When Pca2₁ HfO2 with 18.8% Ga on cation sites, compensated by vacancies on 4.69% of O sites (zero stress, single Hf26Ga6O61 SQS, homogeneous polarization switching via Pbcm, O ions crossing the cation planes) is calculated with GGA-PBEsol (remark: not checked against measurements), the ferroelectric switching barrier is 164.4 meV per formula unit, the energy difference between the reversed and initial states at fixed dopant positions is 7.1 meV per formula unit and the half the switched polarization along c is 83.0 μC/cm2.

When a surface W atom (bonded to H and 10 W, and to S of the adsorbate; 0.1 Å above the adsorbate-free surface's top heavy atom) beside reacted HexSH (split into C6H13S (on W) and H (on W)) on bare W(110) slab (surface concentration Γ = 0.88 nm⁻²) is calculated with RPBE ΔSCF on r²SCAN+rVV10 geometries (remark: its lab check passed, but had no case like this; other products may be lower), the W 4f7/2 core-level binding energy (CLBE, Fermi-level reference, aligned to one measured peak) is 31.31 eV and the XPS chemical shift of W 4f7/2 from the substrate component is -0.08 eV.

When the gas-phase dissociation InEt2(hmds) → InEt2 + hmds (hmds: bis(trimethylsilyl)amido) is calculated with r²SCAN-D4//ωB97X-D3(BJ) (remark: not checked against measurements), the bond cleavage energy at 0 K is 3.37 eV.

We ran one-shot HSE06 on r²SCAN+rVV10 orbitals and geometries on a substrate-free HfO2 film with a thickness of 8 cation layers, cut parallel to the (001) plane of the polar Pca21 crystal (Ps along c, 1 × (OH⁻ on the + face, H⁺ on the − face) adsorbed per cell of area 26 Å²) (remark: not checked against measurements; sensitive to the arrangement of H; the k-mesh can miss a band edge) and found that its ionization energy at the positive polar face is 7.47 eV, its ionisation energy at the polarisation's negative face is 7.18 eV, its χ (P⁺ surface) is 2.33 eV, its electron affinity (negative polarization face) is 2.04 eV and its computed energy band gap (counting any surface states) is 5.14 eV.

When C incorporated on the Be sublattice in bromellite (BeO) (using elemental reference phases for the atomic chemical potentials) is calculated with rev-vdW-DF2 with HSE06 band edges (remark: not checked against measurements), the E_form (EF at midgap) is 9.72 eV and the favoured charge state with the Fermi energy at the middle of the band gap is 2 e.

We ran r²SCAN-D4/SMD//B3LYP-D4 on Sn–O bond cleavage in Sn(OH)3-OSn(OH)3 (a cluster model of SnO2) by HCl in aqueous solution (microsolvated by 3 additional H2O, c(preassociated etchant) = 1 mol/L, entering ligand first adds to the metal center) (remark: this method missed its lab check; includes the metal's uptake of water; the metal may hold too few waters; forms with a further bridge, which can be much lower, were left out) and found that its ΔGRC relative to isolated reactants (T = 25 °C) is -100.3 kJ mol⁻¹, its first transition-state free energy with respect to infinitely separated reactants (tin–chlorine bond formation and hydrogen transfer, 25 °C) is -77.7 kJ mol⁻¹, its Gibbs free energy change from the separated reactants to the bond-intact intermediate bearing a new non-water ligand on the metal center at 25 °C is -137.4 kJ mol⁻¹, its relative free energy of TS2 at 25 °C (Sn-O cleavage, separated reactants taken as zero) is -91.0 kJ mol⁻¹ and its Gibbs free energy change from the separated reactants to the product complex at 25 °C is -107.2 kJ mol⁻¹.

We ran HSE06 on r²SCAN geometries on an In atom (bonded to 6 O; 3.20 Å from the defect) at an O vacancy holding one H (charge -1; as H on metal; the missing O was bonded to 1 In and 3 Zn; nearest metals In at 1.4 Å, Zn at 2.2 Å, Zn at 2.4 Å, Zn at 3.0 Å and In at 3.2 Å) in InGaZnO4 in the amorphous phase (remark: such values missed their lab check, which had only other elements; a learned potential made the glass; metals trap two of the electrons, and in HSE06 such forms are almost never as stable as charge +1; includes a lasting rearrangement of the glass) and found that its QCC C_Q for In-115 is -123 MHz.

When the reaction PhCOOH → C7H5O2* + H* (by O-H scission; PhCOOH = benzoic acid) on bare Mo(110) (1.12 nm² cell, gas at 10 Pa) is calculated with transition-state theory on rev-vdW-DF2//r²SCAN+rVV10 (remark: this method missed its lab check on sticking probabilities), the Arrhenius activation energy at 250 °C, relative to the adsorbed state is 0.45 eV, the log10 of the surface reaction rate constant relative to the adsorbed state, k in s⁻¹, T = 250 °C is 8.6, the log10 kr (reverse reaction, kr in s⁻¹) at 250 °C is -0.6 and the decadic logarithm of the reaction probability per incident molecule at 250 °C is 0.0.

When the breakup of the free negative ion C2F5I⁻ into CF3CFI and F⁻ fragments (parent molecule: pentafluoroiodoethane) is calculated with ωB97M-V//ωB97X-D3(BJ) (remark: not checked against measurements), the D(0 K) is 2.94 eV.

When the (0001) face of ruthenium with one tantalum atom incorporated substitutionally in its first atomic layer is calculated with rev-vdW-DF2, the perpendicular height of tantalum measured from the outermost atoms of the clean surface is 0.11 angstrom, the Ta displacement from the ideal lattice site is 0.11 angstrom, the nearest Ta–Ru separation is 2.66 angstrom, the Bader charge of the tantalum atom is 1.08 e and the maximum displacement of the host atoms is 0.04 angstrom.

We ran r2SCAN meta-GGA on Sn on Ga's site with added H near the interface of amorphous Al2O3 on amorphous InGa3Zn2O8 (2.2 Å into the amorphous InGa3Zn2O8 from interface 1) (remark: one site in one model; not checked against measurements) and found that its binding energy (positive if bound) relative to interstitial H 5.5 Å into the amorphous InGa3Zn2O8, Fermi level at the VBM of amorphous InGa3Zn2O8 is -0.33 eV, its Eb(H) referenced to H interstitial 5.5 Å inside a-InGa3Zn2O8, bound > 0, EF = midgap of a-InGa3Zn2O8 is -0.33 eV and its binding energy relative to interstitial H 5.5 Å into amorphous InGa3Zn2O8, bound positive, Fermi level at the amorphous InGa3Zn2O8 conduction band edge is -0.33 eV.

When gaseous ZnCl(OMe)⁻ (doublet, anion of: chloro(methoxo)zinc) is calculated with ωB97X-D3(BJ), the Zn–Cl interatomic distance is 2.304 angstrom, the Zn–O interatomic distance is 1.894 angstrom and the angle Cl-Zn-O is 115 deg.

When the first transition state in the aqueous cleavage of the Si-O bond of Si(OH)2F-OSi(OH)3 (a cluster model of SiO2) by two HF (3 further explicit waters, etchant at 1 mol/L, its parts already together, associative path; at this point: Si-F forms and H transfer) is calculated with ωB97M-V/SMD//B3LYP-D4, the bond order (Wiberg) of the Si–O linkage to the departing fragment is 0.70, the IAO charge on the central Si atom is 1.99 e, the IAO-derived partial atomic charge on the O being displaced is -1.02 e and the Wiberg index for the partially formed Si-F bond is 0.19.

We ran r²SCAN on HSE06 geometries on a complex of substitutional Pt and a F interstitial defect in Si (charge 0, spin 1/2, about Cs symmetry, nucleus: F with 2 Si at 1.72 to 1.85 Å, part of the defect, 3.04 Å from the atom with the most spin) (remark: sensitive to the k-mesh; rough, as it's sensitive to the k-mesh; in a test radical the isotropic part was over 25% off the all-electron value) and found that its a_iso(¹⁹F) is -25.5 MHz and its ¹⁹F dipolar hyperfine coupling T (A∥ = A_iso + 2T) is 0.50 MHz.

When the fragmentation of gaseous SeH(NCO)⁺ to Se(NCO)⁺ and a neutral H atom is calculated with ωB97M-V//ωB97X-D3(BJ) (remark: not checked against measurements), the D(0 K) is 2.88 eV.

We ran harmonic transition-state theory on rev-vdW-DF2 on hydrogen transfer from CHNH2* to the Sc/Si-terminated ScSi(010) surface (c < a < b axis convention) to give CHNH* and H* (remark: this method missed its lab check on barriers) and found that its 200 °C forward rate constant, log10(k/s⁻¹) is 7.3, its 300 °C forward rate constant, log10(k/s⁻¹) is 8.4, its 400 °C forward rate constant, log10(k/s⁻¹) is 9.2 and its log10 of the reverse rate coefficient in s⁻¹ per surface site at 300 °C, for unit coverages of the reacting species is 0.2.

When *CH3N(C)CH2CH → *CH3N(C)CH2C + *H on the Al/Co-terminated CoAl(110) facet is calculated with harmonic transition-state theory on r²SCAN+rVV10//rev-vdW-DF2 (remark: the same calculation in rev-vdW-DF2 missed its lab check on barriers; the energy of spin polarization is rev-vdW-DF2's; the program warned about an electronic state; the slab's lower magnetic state isn't used), the 200 °C forward rate constant, log10(k/s⁻¹) is 12.5, the 300 °C forward rate constant, log10(k/s⁻¹) is 12.6, the 400 °C forward rate constant, log10(k/s⁻¹) is 12.7 and the log10 of the reverse rate coefficient in s⁻¹ per surface site at 300 °C, for unit coverages of the reacting species is 5.9.

When the reaction O-H* + Si2H6 → O-SiH2(SiH3)* + H2 on methylated a-SiO2 representing SiOCH, with surface densities of 2.8 nm⁻² for Si-CH3 and 1.4 nm⁻² for OH (simulation cell cross-section 1.45 nm²) is calculated with ωB97M-V//r²SCAN+rVV10 (remark: not checked against measurements; one patch of a glass that a learned potential made; the slab may have a lower form), the ΔE, separated reactants → adsorbed products is -1.11 eV, the ΔE_rxn (separated reactants → separated products) is -1.05 eV and the energy of desorption of the volatile product is 0.06 eV.

We ran HSE06 hybrid DFT on a complex of Mg incorporated on the In sublattice and the O vacancy in c-In2O3 (charge +2, spin 1/2, on the In site with 6 O at a mean 2.19 Å, about C1 symmetry, nucleus: Mg with 5 O at 1.99 to 2.10 Å, part of the defect, 2.03 Å from the atom with the most spin) (remark: the isotropic part lacks core polarization) and found that its A_iso(²⁵Mg) is 5.33 MHz and its anisotropic ²⁵Mg hyperfine coupling constant b (A∥ = a + 2b) is -0.18 MHz.

When the gas-phase dissociative electron attachment e⁻ + MoO(OH)2 → Mo(OH)2⁻ + O is calculated with B2GP-PLYP-D3(BJ)//ωB97X-D3(BJ) (remark: not checked against measurements; a ground state's spin is unsure; spin-contaminated), the thermodynamic threshold (T = 0 K) is 6.18 eV.

We ran RPBE//rev-vdW-DF2 on Al(dmap)(CH3)2 adsorbed on Al-terminated θ-CuAl2(001) (dmap: 1-dimethylamino-2-propoxide) (remark: the same calculation in rev-vdW-DF2 missed its lab check) and found that its adsorption energy E_ads (negative = bound) is -0.19 eV and its formation energy (reference states: Al(s), CH4(g), H2O(g), NH3(g), H2(g)) is 5.62 eV.

When an O atom (bonded to 2 Ga and 1 Zn; to 1 In, 2 Ga and 1 Zn without the defect; 2.79 Å from the defect) at interstitial H (charge -1; as a hydroxyl; nearest metals In at 2.5 Å, Zn at 2.5 Å, In at 2.9 Å, Zn at 3.0 Å and In at 3.2 Å) in amorphous indium gallium zinc oxide with an atomic ratio of In:Ga:Zn = 2:2:1 is calculated with r2SCAN meta-GGA (remark: such values missed their lab check; a learned potential made the glass; metals trap two of the electrons, and in HSE06 such forms are almost never as stable as charge +1; includes a lasting rearrangement of the glass), the ¹⁷O quadrupolar coupling constant C_Q is 3.73 MHz and the asymmetry ηQ of the quadrupole coupling tensor is 0.47.

We ran HSE06 hybrid DFT on Pca2₁ ZrO2 with 18.8% Tm on cation sites, compensated by vacancies on 4.69% of O sites (0 GPa, Zr26Tm6O61 quasirandom supercell, single configuration, single domain, 1-axis on the long axis, 3-axis on the polarization vector as defined from cubic fluorite) (remark: not checked against measurements; the polar phase is strongly distorted; functionals disagree widely) and found that its piezoelectric coefficient d33 is 1.5 pm/V and its effective d33,f of a film clamped by its substrate, along c is 0.70 pm/V.

When the reaction N-H* + Ru(EtCp)2 → N-Ru(EtCp)* + EtCpH (Ru(EtCp)2 = bis(ethylcyclopentadienyl)ruthenium) at a full inhibitor layer of trichloro(propyl)silane (bound by Si(nPr)Cl3 + H* → SiC3H7Cl2* + HCl; 2.6 per nm²), less one molecule per cell, on non-crystalline Si3N4 with 4.3 surface NH2 and 4.3 surface NH per square nanometer (1.16 nm² supercell, gas pressure 10 Pa) is calculated with transition-state theory on ωB97M-V//r²SCAN+rVV10 (remark: not checked against measurements; its edge-sharing tetrahedra may be unusually reactive; one patch of a glass that a learned potential made; the slab has a lower form; with estimated vibrations), the log10 of net reaction events per site per second at 150 °C, disregarding competing reactions is -37.2, the log10 of net reaction events per site per second at 250 °C, disregarding competing reactions is -30.3 and the log10 of net reaction events per site per second at 350 °C, disregarding competing reactions is -25.7.

When boron-doped wurtzite AlN (20.8% of cation sites) (σ = 0, Al38B10N48 SQS (one configuration), homogeneous P reversal, wurtzite → h-BN-like → inverted wurtzite) is calculated with DFT-LDA, the half the switched polarization along c is 147.2 μC/cm2.

We ran ωB97M-V/SMD//B3LYP-D4 on the fourth transition state in the aqueous cleavage of the Si-Si bond of SiF-Si at a corner of a ten-atom cage cut from silicon and capped with H, as on a (111) face (a cluster model of silicon) by F⁻ (3 further explicit waters, etchant at 1 mol/L, associative path; at this point: H transfer) and found that its IAO charge on the central Si atom is 1.19 e and its IAO-derived partial atomic charge on the Si being displaced is -0.15 e.

We ran LAK on r²SCAN geometries on an O atom (neighbours Zn at 1.88 Å (which has 5 O), Ga at 1.89 Å (4 O), Zn at 1.92 Å (4 O); 2.42 Å from the defect) at interstitial H (charge -1; as H on metal; nearest metals Ga at 1.6 Å, Zn at 1.9 Å, Ga at 2.5 Å, Zn at 3.2 Å and Zn at 3.5 Å) in amorphous indium gallium zinc oxide with an atomic ratio of In:Ga:Zn = 1:3:6 (remark: such values missed their lab check; a learned potential made the glass; usually not the lowest form at this charge) and found that its ¹⁷O quadrupolar coupling constant C_Q is 3.25 MHz and its asymmetry ηQ of the quadrupole coupling tensor is 0.07.

We ran GGA-PBEsol on pseudomorphic Mg on Nb(100) (remark: the same calculation in r2SCAN+rVV10 missed its lab check on wetting) and found that its formation energy per atom of monolayer 1 relative to the unstrained bulk metal (negative = wetting) is -0.78 eV, its energy per atom to add ML 2, referenced to strain-free bulk metal is 0.04 eV, its energy per atom to add ML 3, referenced to strain-free bulk metal is 0.00 eV, its change in surface free energy from the first ML at 0 K, with the metal chemical potential set to the bulk metal is -1.16 J/m², its average energy per atom to desorb the whole first monolayer as free atoms is 2.49 eV and its energy change per atom on swapping the first monolayer with the substrate's outermost layer is 2.34 eV.

When O_i near the a-SiO2/a-InGaZnO4 interface (1.6 Å inside a-SiO2 from interface 2, coordinated by 2 O (q = +2) or 2 Si (q = -2)) is calculated with HSE06 hybrid DFT (remark: one site in one model; a metastable level; the defect moves or rebonds away from this site; not converged with the cell's size; this method missed its lab check; includes rebonding), the charge transition level above the a-InGaZnO4 VBM for -1 → -2, at the fixed geometry of the initial charge state is 3.66 eV, the ionic relaxation energy in charge state -2 after a vertical transition from charge state -1 is 1.78 eV, the charge transition level above the a-InGaZnO4 VBM for -2 → -1, at the fixed geometry of the initial charge state is 0.23 eV, the ionic relaxation energy in charge state -1 after a vertical transition from charge state -2 is 1.65 eV and the mass-weighted distortion ΔQ (-1/-2) is 7.4 amu^½ Å.

We ran HSE06 (relaxed in HSE06) on H interstitial in amorphous In-Ga-Zn-O (In:Ga:Zn = 5:1:3) (remark: a learned potential made the glass; the activation energy is too high, to judge by measurements) and found that its standard deviation across samples of the long-range diffusion barrier starting from the lowest-energy site, charge +1 is 0.13 eV.

When the aqueous cleavage of the Si-H bond of Si(SiH3)3-H (a cluster model of silicon) by HF with HCl (3 additional explicit water molecules, 1 M preassociated etchant, direct pathway without adduct formation) is calculated with PBE0-D3(BJ)/SMD//B3LYP-D4 (remark: this method missed its lab check), the ΔGRC relative to isolated reactants (T = 25 °C) is 28.4 kJ mol⁻¹, the free energy change at 25 °C from the separate reactants to the transition state for Si-F bond making, Si-H bond breaking and 2 H transfers is 102.9 kJ mol⁻¹ and the Gibbs free energy change from the separated reactants to the product complex at 25 °C is -21.5 kJ mol⁻¹.

We ran B3LYP-D4/C-PCM on the fourth transition state in the aqueous cleavage of the Si-N bond of SiF3-NHSiH3 (a cluster model of silicon nitride) by HF2⁻ (3 further explicit waters, etchant at 1 mol/L, associative path; at this point: Si-N breaks and H transfer) and found that its length of the Si–N bond to the leaving group is 3.197 angstrom and its imaginary frequency magnitude is 65 1/cm.